First-principles data

According to r²SCAN+U, 2H-AgCoO2 (T = 600 K) has a 50% thermal conductivity accumulation frequency of 158 cm-1 and a 90% thermal conductivity accumulation frequency of 329 cm-1.
At the r²SCAN+SOC level, hole-type charge carriers in CsLi2(OH)3 (P2_1/m) (remark: The holes are so heavy that they may hop rather than move in bands, which the calculation assumes) shows a peak τ-scaled power factor σS²/τ at 300 K of 14 ×10¹⁰ W/(m K² s), a peak τ-scaled power factor σS²/τ at 600 K of 15 ×10¹⁰ W/(m K² s) and a peak τ-scaled power factor σS²/τ at 900 K of 13 ×10¹⁰ W/(m K² s).
According to r²SCAN+SOC, conduction-band electrons in LiY(BH4)4 (P-42m) has a Seebeck coefficient S at T = 900 K and doping concentration 1e+18 cm⁻³ of -780 μV/K, a Seebeck coefficient S at T = 900 K and doping concentration 1e+19 cm⁻³ of -582 μV/K, a Seebeck coefficient S at T = 900 K and doping concentration 1e+20 cm⁻³ of -384 μV/K and a Seebeck coefficient S at T = 900 K and doping concentration 1e+21 cm⁻³ of -188 μV/K.
According to DFT-r2SCAN, CsTmSiS4 (P2_12_12_1) (remark: signs depend on the cell's orientation) has a d14 (SHG) of -0.68 pm/V.